First-principles data

Crystal	Case	Functional	Remark	Result
GeO2 on Ge(001) (model 2)	Ge atom (bonded to 3 Ge at 2.55 to 2.64 Å; 0.0 Å from the defect's centre; 0.3 Å into the amorphous GeO2 from the interface) at a Ge dangling bond (backed by three Ge) (charge -1; 0.3 Å into the amorphous GeO2 from the interface) in a stack	PBEsol ΔSCF on HSE06 geometries	atoms' shifts narrowly missed their lab check; one small model of the interface	Ge 2p core-level shift (CLS) referenced to the same atom in the defect-free cell -0.82 eV; initial-state part of the defect-induced Ge 2p BE shift (same atom, with vs. without the defect) -0.83 eV; final-state contribution to the Ge 2p core-level shift relative to the same atom without the defect 0.01 eV
pseudomorphic Si₀.₅Ge₀.₅ layer on the Si(001) substrate	Ge atom (bonded to 2 Si at 2.38 to 2.40 Å and 2 Ge at 2.42 to 2.45 Å; 3.8 Å from the defect's centre; 2.1 Å into the Si0.5Ge0.5 from the interface) at a Ge vacancy (charge -1; spin moment 1 μB; 4.9 Å into the Si0.5Ge0.5 from the interface) in a stack	r2SCAN ΔSCF on HSE06 geometries	atoms' shifts narrowly missed their lab check; one small model of the interface; the mean of any spin-split line	Ge 2p core-level shift (CLS) referenced to the same atom in the defect-free cell -0.29 eV
SiO2 on Si0.75Ge0.25(001) strained to Si	Ge atom (bonded to 3 Si at 2.39 to 2.47 Å; 2.0 Å from the defect's centre; 6.6 Å into the Si0.75Ge0.25 from the interface) at a Ge vacancy (charge -1; spin moment 1 μB; 7.7 Å into the Si0.75Ge0.25 from the interface) in a stack	r2SCAN ΔSCF on HSE06 geometries	atoms' shifts narrowly missed their lab check; one small model of the interface; the alloy is an ordered stand-in; the mean of any spin-split line	ΔBE(Ge 2p) vs. the interior average of defect-free Si₀.₇₅Ge₀.₂₅ -0.76 eV
germanium (Ge)	defect pair of H at an interstitial site and a Sb substitutional, at the measured lattice, charge 0, atom: Ge with 1 H at 1.60 Å, 3 Ge at 2.42 Å and 1 Sb at 3.03 Å, 1.6 Å from the defect	r2SCAN ΔSCF	such values missed their lab check; one k-point can split like atoms by about 0.3 eV	ΔEB(Ge 2p) relative to the perfect crystal -0.23 eV; Ge 2p initial-state CLS vs. defect-free bulk -0.28 eV; ΔEB(Ge 2p) due to final-state effects (vs. the pristine host) 0.05 eV